Relaxed structures from a DFT study of these cases:
- tricarbonyl(cycloheptatriene)molybdenum adsorbed on hydroxylated monoclinic ZrO2(-111), with 4.5 bridging OH per nm²
- the reaction O-H* + Mo(cht)(CO)3 → O-Mo(CO)3(cht·H)* (Mo(cht)(CO)3 = tricarbonyl(cycloheptatriene)molybdenum) on hydroxylated monoclinic ZrO2(-111), with 4.5 bridging OH per nm²
- the reaction Mo(cht)(CO)3 → Mo(cht)(CO)2* + CO (Mo(cht)(CO)3 = tricarbonyl(cycloheptatriene)molybdenum) on hydroxylated monoclinic ZrO2(-111), with 4.5 bridging OH per nm²

They can include metastable forms and reference structures, such as a clean host or a free molecule. Learned potentials proposed many of the starting structures, and made any amorphous part.

A slab (C9H20MoO80Zr36), relaxed in r2SCAN+rVV10 with the first 45 atoms held:
146
Lattice="11.9703 0 0 -4.9808 11.1149 0 0 0 32.5" pbc="T T F"
H 0.136 2.003 6.001
H 6.455 5.707 6.001
H 0.808 9.414 6
H 7.439 2.711 6.131
H 1.79 6.416 6.131
H -3.862 10.115 6.135
O -0.314 2.757 6.399
O 6.005 6.461 6.4
O 0.357 10.167 6.4
O 7.946 3.331 6.665
O 2.297 7.037 6.664
O -3.355 10.739 6.665
O 10.665 0.424 7.316
O 5.014 4.129 7.315
O -0.636 7.834 7.316
O 4.149 0.677 7.63
O 8.146 0.699 7.563
Zr 9.684 2.355 7.648
O -1.501 4.382 7.631
O 2.496 4.404 7.561
Zr 4.033 6.059 7.648
O -3.155 8.109 7.562
O 4.819 8.087 7.63
Zr -1.617 9.764 7.648
Zr 3.741 2.632 8.046
Zr -1.91 6.337 8.046
Zr 4.411 10.042 8.046
Zr 6.226 0.108 8.101
Zr 0.575 3.813 8.1
Zr 6.894 7.518 8.101
O 1.751 2.014 8.175
O 8.07 5.719 8.178
O 2.42 9.424 8.178
Zr 0.501 0.4 8.405
Zr 6.821 4.106 8.405
Zr 1.17 7.811 8.405
O 5.89 2.14 8.743
O 0.24 5.845 8.743
O 6.559 9.55 8.743
O -0.659 2.231 9.026
O 5.661 5.936 9.027
O 0.01 9.641 9.027
O 8.57 3.07 9.241
O 2.919 6.775 9.241
O -2.731 10.48 9.241
O 3.787 2.997 9.992
O -1.85 6.716 9.996
O 4.472 10.435 9.971
O 6.669 0.202 10.313
O 1.037 3.892 10.328
O 7.357 7.594 10.308
O 0.25 0.318 10.547
O 6.565 4.028 10.541
O 0.905 7.718 10.546
Zr 5.555 2.036 10.844
Zr 6.233 9.435 10.833
Zr -0.089 5.737 10.859
O -1.399 4.173 11.021
O 4.914 7.871 11.006
O 4.248 0.461 11.072
Zr -0.276 2.334 11.181
Zr 6.036 6.046 11.163
Zr 2.967 7.255 11.25
Zr 0.393 9.744 11.172
Zr 8.623 3.565 11.254
Zr -2.682 10.95 11.289
O 9.746 1.739 11.416
O 4.083 5.429 11.403
O -1.557 9.132 11.43
Zr 8.424 0.172 11.554
Zr 2.77 3.862 11.599
Zr -2.871 7.567 11.585
O 2.458 9.285 11.844
O 1.79 1.846 11.922
O 8.107 5.588 11.892
O 7.304 2.017 12.097
O 1.648 5.694 12.123
O -4.005 9.392 12.084
O 4.551 2.925 12.432
O 5.193 10.295 12.396
O -1.095 6.603 12.475
O -0.225 2.843 13.201
O 6.108 6.526 13.178
O 0.434 10.149 13.213
O 8.973 3.674 13.398
O 3.331 7.349 13.384
O -2.32 11.001 13.518
O 8.108 0.057 13.631
O 2.431 3.738 13.703
O -3.157 7.493 13.708
Zr 7.833 5.495 14.021
Zr 2.225 9.174 13.993
Zr 1.516 1.752 14.058
O 0.222 0.17 14.2
Zr 7.792 2.096 14.311
Zr 2.109 5.783 14.347
O 0.93 7.582 14.307
Zr -3.623 9.469 14.343
Zr 5.226 10.674 14.33
Zr 4.577 3.251 14.375
O 6.602 3.897 14.378
Zr -1.045 6.982 14.429
O 5.828 1.515 14.682
O 6.425 8.858 14.699
O 9.83 1.521 14.756
Zr -1.345 3.552 14.79
O 4.186 5.208 14.775
Zr 4.948 7.269 14.762
Zr -0.534 11.023 14.827
O 0.167 5.211 14.886
O 3.313 1.738 15.132
O -2.334 5.478 15.115
O -1.529 8.963 15.136
O 3.984 9.181 15.109
O 1.313 10.142 15.607
O 0.364 2.548 15.765
O 6.624 6.27 15.76
O 8.727 3.13 16.042
O 3.023 6.823 16.023
H 6.28 5.481 16.195
O -3.422 10.117 16.322
H 0.881 3.059 16.395
H 8.314 3.887 16.471
H 2.55 7.498 16.527
H 1.602 10.129 16.521
H -4.119 10.522 16.844
H 8.265 6.928 16.929
Mo -1.566 9.415 17.283
C -0.692 11.083 17.446
O 4.877 0.973 17.661
C 0.161 8.683 17.697
H -1.534 6.317 17.759
C 8.615 7.374 17.855
O 1.237 8.294 17.961
C -2.137 7.017 18.331
H 6.615 7.955 18.498
C 7.667 8.212 18.577
C -3.927 9.327 19.234
C -2.556 9.831 19.295
C -1.428 8.997 19.533
H -2.46 10.866 19.606
C -1.634 7.503 19.664
H 7.275 9.945 19.692
H -0.693 7.015 19.917
H -0.57 9.432 20.034
H -2.366 7.276 20.452

A slab (C10H20MoO81Zr36), relaxed in r2SCAN+rVV10 with the first 45 atoms held:
148
Lattice="11.9703 0 0 -4.9808 11.1149 0 0 0 32.5" pbc="T T F"
H 0.136 2.003 6.001
H 6.455 5.707 6.001
H 0.808 9.414 6
H 7.439 2.71 6.131
H 1.79 6.416 6.131
H -3.862 10.115 6.135
O -0.314 2.757 6.399
O 6.005 6.461 6.4
O 0.357 10.167 6.4
O 7.946 3.331 6.665
O 2.297 7.037 6.664
O -3.355 10.739 6.665
O 10.665 0.424 7.316
O 5.014 4.129 7.315
O -0.636 7.834 7.316
O 4.15 0.677 7.63
O 8.146 0.699 7.563
Zr 9.684 2.355 7.648
O -1.501 4.382 7.631
O 2.496 4.404 7.561
Zr 4.033 6.059 7.648
O -3.154 8.109 7.562
O 4.819 8.087 7.63
Zr -1.617 9.764 7.648
Zr 3.741 2.632 8.046
Zr -1.91 6.337 8.046
Zr 4.411 10.042 8.046
Zr 6.226 0.108 8.101
Zr 0.575 3.813 8.1
Zr 6.894 7.518 8.101
O 1.75 2.014 8.175
O 8.07 5.719 8.178
O 2.42 9.424 8.178
Zr 0.501 0.4 8.405
Zr 6.821 4.106 8.405
Zr 1.17 7.811 8.405
O 5.89 2.14 8.743
O 0.24 5.845 8.743
O 6.559 9.55 8.743
O -0.659 2.231 9.026
O 5.661 5.936 9.027
O 0.01 9.641 9.027
O 8.57 3.07 9.241
O 2.919 6.775 9.241
O -2.731 10.48 9.241
O 3.788 2.988 10.002
O -1.843 6.721 9.986
O 4.455 10.423 9.981
O 6.676 0.202 10.312
O 1.043 3.883 10.334
O 7.343 7.59 10.301
O 0.249 0.325 10.541
O 6.562 4.019 10.546
O 0.913 7.719 10.542
Zr 5.555 2.03 10.848
Zr 6.22 9.444 10.845
Zr -0.084 5.73 10.854
O -1.397 4.177 11.023
O 4.246 0.459 11.061
O 4.916 7.877 11.052
Zr 0.401 9.739 11.134
Zr -0.279 2.332 11.178
Zr 6.04 6.037 11.166
Zr 8.62 3.572 11.256
Zr 2.97 7.247 11.258
Zr -2.688 10.946 11.291
O 9.731 1.754 11.397
O 4.077 5.416 11.395
O -1.542 9.136 11.438
Zr 8.432 0.178 11.582
Zr 2.774 3.847 11.615
Zr -2.876 7.572 11.562
O 1.781 1.834 11.944
O 8.108 5.596 11.884
O 2.454 9.282 11.872
O -4.008 9.393 12.049
O 7.3 2.007 12.117
O 1.652 5.688 12.125
O -1.087 6.611 12.446
O 5.23 10.406 12.411
O 4.554 2.893 12.467
O -0.226 2.802 13.201
O 6.067 6.421 13.183
O 0.456 10.23 13.168
O 8.97 3.684 13.395
O 3.318 7.352 13.394
O -2.374 10.987 13.518
O 8.085 0.042 13.681
O 2.432 3.725 13.723
O -3.133 7.484 13.663
Zr 7.811 5.502 14.041
Zr 2.227 9.17 14.022
Zr 1.495 1.753 14.09
Zr 7.8 2.11 14.318
Zr 2.094 5.779 14.341
O 0.91 7.612 14.289
Zr 4.584 3.256 14.412
O 6.595 3.889 14.376
Zr -1.06 6.979 14.392
O 6.306 8.823 14.399
Zr -3.689 9.395 14.383
Zr 5.22 10.663 14.384
O 0.264 0.136 14.547
O 9.821 1.543 14.737
Zr -0.533 11.013 14.694
O 5.851 1.494 14.806
Zr -1.356 3.578 14.779
O 0.135 5.232 14.761
O 4.18 5.203 14.775
Zr 4.948 7.236 14.771
O 3.326 1.69 15.145
O -2.337 5.501 15.113
O -1.478 9.073 15.131
O 3.953 9.182 15.161
O 0.371 2.671 15.74
O 6.746 6.439 15.732
O 1.141 10.025 15.701
O 8.726 3.148 16.047
O 2.992 6.816 16.014
H 7.283 7.173 16.11
O -3.725 8.748 16.277
H 1.62 10.519 16.372
H 0.184 2.104 16.504
H 8.286 3.898 16.463
H 2.518 7.502 16.5
H 1.083 0.171 16.918
H 4.521 10.943 17.07
Mo -2.021 9.023 17.224
H 5.623 8.844 17.36
C -0.233 8.27 17.627
C 5.456 10.911 17.628
C 6.05 9.719 17.839
O 0.801 7.814 17.879
C -0.856 10.432 17.903
C 1.336 0.397 17.962
H 2.267 0.963 17.97
O 4.815 0.188 18.253
C 10.897 1.017 18.26
C 0.228 1.259 18.51
H 10.149 1.75 18.547
C -3.481 10.173 18.685
C -2.271 8.097 18.937
C 7.123 9.478 18.855
H 7.243 8.404 18.993
H 0.509 2.15 19.063
H -3.037 10.326 19.668
H 6.722 9.869 19.803
O -2.396 7.52 19.927

A slab (C10H20MoO81Zr36), relaxed in r2SCAN+rVV10 with the first 45 atoms held:
148
Lattice="11.9703 0 0 -4.9808 11.1149 0 0 0 32.5" pbc="T T F"
H 0.136 2.003 6.001
H 6.455 5.707 6.001
H 0.808 9.414 6
H 7.439 2.71 6.131
H 1.79 6.416 6.131
H -3.862 10.115 6.135
O -0.314 2.757 6.399
O 6.005 6.461 6.4
O 0.357 10.167 6.4
O 7.946 3.331 6.665
O 2.297 7.037 6.664
O -3.355 10.739 6.665
O 10.665 0.424 7.316
O 5.014 4.129 7.315
O -0.636 7.834 7.316
O 4.15 0.677 7.63
O 8.146 0.699 7.563
Zr 9.684 2.355 7.648
O -1.501 4.382 7.631
O 2.496 4.404 7.561
Zr 4.033 6.059 7.648
O -3.154 8.109 7.562
O 4.819 8.087 7.63
Zr -1.617 9.764 7.648
Zr 3.741 2.632 8.046
Zr -1.91 6.337 8.046
Zr 4.411 10.042 8.046
Zr 6.226 0.108 8.101
Zr 0.575 3.813 8.1
Zr 6.894 7.518 8.101
O 1.75 2.014 8.175
O 8.07 5.719 8.178
O 2.42 9.424 8.178
Zr 0.501 0.4 8.405
Zr 6.821 4.106 8.405
Zr 1.17 7.811 8.405
O 5.89 2.14 8.743
O 0.24 5.845 8.743
O 6.559 9.55 8.743
O -0.659 2.231 9.026
O 5.661 5.936 9.027
O 0.01 9.641 9.027
O 8.57 3.07 9.241
O 2.919 6.775 9.241
O -2.731 10.48 9.241
O 3.787 2.991 9.999
O -1.847 6.722 9.992
O 4.458 10.422 9.978
O 6.676 0.201 10.307
O 1.037 3.889 10.335
O 7.349 7.585 10.305
O 0.248 0.325 10.54
O 6.563 4.019 10.545
O 0.913 7.72 10.542
Zr 5.552 2.028 10.847
Zr 6.233 9.438 10.842
Zr -0.095 5.74 10.862
O -1.399 4.176 11.032
O 4.922 7.874 11.047
O 4.244 0.46 11.056
Zr 0.401 9.741 11.14
Zr -0.28 2.334 11.174
Zr 6.042 6.035 11.164
Zr 8.618 3.565 11.258
Zr 2.973 7.25 11.252
Zr -2.69 10.942 11.29
O 9.732 1.749 11.393
O 4.077 5.419 11.394
O -1.538 9.136 11.441
Zr 8.428 0.176 11.57
Zr 2.772 3.852 11.608
Zr -2.873 7.575 11.584
O 1.779 1.839 11.932
O 8.111 5.589 11.89
O 2.464 9.282 11.859
O 7.296 2.001 12.115
O 1.651 5.695 12.123
O -4 9.392 12.05
O 5.233 10.398 12.395
O 4.555 2.9 12.461
O -1.091 6.615 12.47
O -0.24 2.785 13.21
O 6.063 6.407 13.185
O 0.491 10.262 13.162
O 8.969 3.658 13.395
O 3.339 7.359 13.389
O -2.375 11.005 13.509
O 8.102 0.042 13.673
O 2.425 3.737 13.713
O -3.169 7.47 13.69
Zr 7.823 5.486 14.031
Zr 2.234 9.174 14.006
Zr 1.498 1.741 14.068
O 0.922 7.607 14.242
Zr 7.793 2.093 14.325
Zr 2.096 5.785 14.327
Zr 4.588 3.253 14.404
O 6.595 3.882 14.377
Zr -1.061 7.018 14.423
O 6.33 8.813 14.42
Zr -3.612 9.397 14.444
Zr 5.243 10.656 14.353
O 0.278 0.137 14.533
Zr -0.554 10.969 14.705
O 5.86 1.481 14.84
O 9.829 1.528 14.778
Zr -1.36 3.559 14.787
O 4.167 5.199 14.821
Zr 4.962 7.242 14.752
O 0.177 5.227 14.869
O -1.463 9.047 14.972
O 3.317 1.714 15.104
O -2.326 5.472 15.078
O 3.968 9.192 15.156
O 1.142 9.952 15.72
O 0.38 2.636 15.798
O 6.758 6.435 15.754
O 2.964 6.851 16.027
O 8.706 3.146 16.053
H 7.277 7.195 16.093
H 0.882 3.346 16.214
H 1.633 10.559 16.282
H 8.256 3.908 16.436
H 2.488 7.605 16.394
O -3.835 8.967 16.378
H 6.337 9.969 16.582
H 10.123 0.039 17.198
O 4.041 0.095 17.23
O -1.37 6.925 17.393
C 5.91 10.42 17.49
H 0.286 0.973 17.639
C -1.808 10.528 17.611
C -2.081 7.755 17.745
H 4.547 8.787 17.682
C 0.018 0.055 18.158
C 5.283 9.297 18.307
Mo -3.176 9.351 18.271
H 6.093 7.251 18.588
C 6.242 8.288 18.872
H 4.736 9.738 19.148
C -4.436 11.025 19.428
C -1.816 9.323 19.726
H 1.137 0.741 19.798
C 7.124 8.538 19.878
C -4.313 9.835 20.212
H 7.56 7.7 20.414
O -0.959 9.3 20.497
H -3.821 9.938 21.171

A slab (C10H20MoO81Zr36), relaxed in r2SCAN+rVV10 with the first 45 atoms held:
148
Lattice="11.9703 0 0 -4.9808 11.1149 0 0 0 32.5" pbc="T T F"
H 0.136 2.003 6.001
H 6.455 5.707 6.001
H 0.808 9.414 6
H 7.439 2.711 6.131
H 1.79 6.416 6.131
H -3.862 10.115 6.135
O -0.314 2.757 6.399
O 6.005 6.461 6.4
O 0.357 10.167 6.4
O 7.946 3.331 6.665
O 2.297 7.037 6.664
O -3.355 10.739 6.665
O 10.665 0.424 7.316
O 5.014 4.129 7.315
O -0.636 7.834 7.316
O 4.149 0.677 7.63
O 8.146 0.699 7.563
Zr 9.684 2.355 7.648
O -1.501 4.382 7.631
O 2.496 4.404 7.561
Zr 4.033 6.059 7.648
O -3.155 8.109 7.562
O 4.819 8.087 7.63
Zr -1.617 9.764 7.648
Zr 3.741 2.632 8.046
Zr -1.91 6.337 8.046
Zr 4.411 10.042 8.046
Zr 6.226 0.108 8.101
Zr 0.575 3.813 8.1
Zr 6.894 7.518 8.101
O 1.751 2.014 8.175
O 8.07 5.719 8.178
O 2.42 9.424 8.178
Zr 0.501 0.4 8.405
Zr 6.821 4.106 8.405
Zr 1.17 7.811 8.405
O 5.89 2.14 8.743
O 0.24 5.845 8.743
O 6.559 9.55 8.743
O -0.659 2.231 9.026
O 5.661 5.936 9.027
O 0.01 9.641 9.027
O 8.57 3.07 9.241
O 2.919 6.775 9.241
O -2.731 10.48 9.241
O 3.788 2.998 9.993
O -1.852 6.717 9.993
O 4.47 10.433 9.973
O 6.671 0.2 10.312
O 1.037 3.89 10.328
O 7.356 7.595 10.309
O 0.249 0.319 10.546
O 6.565 4.027 10.543
O 0.907 7.719 10.544
Zr 5.555 2.036 10.845
Zr 6.233 9.436 10.835
Zr -0.09 5.736 10.856
O -1.401 4.173 11.02
O 4.915 7.871 11.01
O 4.248 0.462 11.068
Zr -0.277 2.334 11.179
Zr 6.037 6.046 11.166
Zr 0.395 9.743 11.166
Zr 8.622 3.564 11.256
Zr 2.968 7.255 11.253
Zr -2.682 10.948 11.285
O 9.745 1.737 11.415
O 4.085 5.429 11.405
O -1.555 9.133 11.428
Zr 8.423 0.171 11.558
Zr 2.772 3.864 11.599
Zr -2.873 7.568 11.585
O 2.456 9.284 11.849
O 1.792 1.846 11.921
O 8.105 5.589 11.896
O 7.301 2.011 12.1
O 1.649 5.694 12.12
O -4.004 9.395 12.085
O 4.554 2.925 12.437
O 5.193 10.298 12.399
O -1.096 6.607 12.462
O -0.221 2.846 13.198
O 6.105 6.523 13.185
O 0.439 10.164 13.206
O 8.968 3.661 13.395
O 3.338 7.351 13.388
O -2.313 10.995 13.51
O 8.104 0.053 13.64
O 2.435 3.743 13.704
O -3.156 7.498 13.706
Zr 7.831 5.491 14.028
Zr 2.229 9.172 14
Zr 1.517 1.757 14.052
O 0.228 0.174 14.204
Zr 7.794 2.093 14.316
Zr 2.107 5.785 14.348
O 0.931 7.581 14.276
Zr 5.23 10.671 14.334
Zr 4.58 3.258 14.381
O 6.602 3.891 14.382
Zr -1.044 6.988 14.414
Zr -3.616 9.472 14.356
O 5.824 1.504 14.695
O 6.428 8.863 14.695
O 9.832 1.521 14.753
Zr -1.343 3.552 14.786
O 4.184 5.214 14.79
Zr 4.954 7.265 14.77
Zr -0.54 11.022 14.793
O 0.175 5.216 14.894
O 3.314 1.737 15.123
O -2.324 5.468 15.076
O 3.987 9.179 15.114
O -1.52 8.946 15.15
O 1.269 10.1 15.623
O 0.369 2.546 15.763
O 6.668 6.312 15.76
O 8.736 3.135 16.041
O 3.005 6.834 16.029
H 6.402 5.588 16.337
O -3.405 10.181 16.318
H 0.878 3.061 16.397
H 8.326 3.887 16.48
H 2.547 7.516 16.536
H 1.518 10.024 16.546
H 8.565 7.503 16.677
H -4.01 10.792 16.744
H -1.212 6.66 17.05
C 4.256 0.084 17.446
Mo -1.572 9.449 17.361
O 4.83 1.07 17.715
C -3.055 7.47 17.704
C -1.776 7.003 17.916
C 0.143 8.796 17.928
O 1.222 8.424 18.199
H 6.87 7.711 18.262
C 7.863 7.596 18.688
H -0.229 6.188 19.129
C -1.301 6.377 19.201
C -1.977 10.084 19.17
H -1.787 5.392 19.272
C 7.966 7.621 20.038
O -2.209 10.599 20.178
C -1.586 7.164 20.447
H 7.045 7.768 20.594
C -2.789 7.623 20.817
H -0.745 7.336 21.11
H -2.864 8.097 21.791
